Calculated properties

Within r2SCAN+D3(BJ)-ATM, MoTiSe4 in Cm is found to have a cell volume per atom of 21.2 A^3/atom. The (001) surface plane of Ga2ZnSr in Cmcm (6.7 Å film) was studied in optPBE-vdW (remark: doubtful: it includes the strain energy of another functional's geometry), where its surface energy per unit area equals 0.65 J/m^2. The (100) surface plane of ZnCdO2 in Pna21 (5.9 Å film) was studied in HSE06, where its electron affinity χ equals 4.17 eV. Within HSE06, WNb3SeTe7 in Cm is found to have a density of states within about 0.4 eV of the Fermi energy of 0.499 states/eV per atom. The (010) surface plane of Cd2Cs2OSe2 in C2/m (6.5 Å film) was studied in HISS+SOC, where its calculated min. direct gap equals 2.869 eV. The (010) surface plane of BaCs2I4 in C2/m (10.2 Å film) was studied in r2SCAN+D4 (remark: doubtful: it includes the strain energy of another functional's geometry), where its surface energy per unit area equals 0.23 J/m^2. Within r2SCAN+D3(BJ), a chlorine-on-sulfur substitution (Cl_S) in NaCNS in Pnma (1 in 8) is found to have a substitution energy E_sub of 1.25 eV. Within LAK, KHgTlTe in F-43m (remark: doubtful: it includes the strain energy of another functional's geometry) is found to have a formation energy from the elements of -0.57 eV atom⁻¹. Within PBEsol, CoIrGe2 in Fm-3m (remark: without LO-TO splitting) is found to have an ω_max(Γ) of 192 1/cm. A cadmium-on-iridium substitution (Cd_Ir) (12-fold site) in Ir3Si in I4/mcm (4.17% Cd) was studied in r2SCAN, where its lattice parameter along the a axis equals 5.279 Å, its cell length c equals 7.961 Å, its avg. dopant–NN distance (12 neighbors) equals 2.779 Å and its lattice volume change on a per-atom basis equals 1.134 %. Within WC, WSiO4 in I-4m2 is found to have a calculated Eg of 0.00 eV. The (100) surface plane of GaCuAu4 in Cmmm (8.3 Å film) was studied in AM05, where its density of states within about 0.2 eV of the Fermi energy equals 0.296 states/eV per atom. Within PET-OMat-S+D3(BJ) (machine-learned potential), a phosphorus-on-copper substitution (P_Cu) in chalcopyrite copper aluminum selenide (1 in 10) is found to have a substitution energy E_sub of 2.52 eV. LiRbGeF6 in P312 was studied in PBEsol, where its bulk modulus B equals 28 GPa. Within MACE-MPA-0 (machine-learned potential), Fe4ZrSi2 in P42/mnm is found to have a G_VRH of 85.02 GPa, a modulus of elasticity (Hill average) of 217.7 GPa, an elastic modulus C11 of 235.8 GPa, an elastic modulus C12 of 133.4 GPa, an elastic modulus C13 of 125.9 GPa and an elastic modulus C33 of 242.2 GPa. The (010) surface plane of Ag2GeSTe2 in Cmc21 (7.3 Å film) was studied in TM (remark: doubtful: it includes the strain energy of another functional's geometry), where its surface energy per unit area equals 0.12 J/m^2.